r2SCAN+rVV10 run on a CuInP2S6-type monolayer of CuSbP2Se6, in a form with the mobile ion in the middle plane, moved towards the phosphorus, on the polar form's lattice (remark: not checked against measurements) finished: energy difference ΔE vs. the polar structure = 87.15 meV per 10-atom cell
r2SCAN+rVV10 run on one-layer AgBiP2S6 sheet adopting the CuInP2S6 structure, paraelectric reference structure, lattice constants of the ferroelectric phase (remark: not checked against measurements; it has no polar well) finished: energy difference ΔE vs. the polar structure = -0.3 meV per 10-atom cell